First-principles data

crystal; symmetry; case; theory; total magnetization of the cell [μB]; maximum local spin moment [μB]
Na2Ti6O13; C2/m; neutral Ti-on-Na antisite, 42-atom cell; vdW-DF2; 3.002; 1.378